orthorhombic hafnium tungsten oxide HfWO4 (Cmmm, no. 65) (-1.5% equibiaxial strain in (001)) was studied in r²SCAN+rVV10, where its average DOS within approximately ±0.2 eV of the Fermi level equals 0.748 states/eV per atom.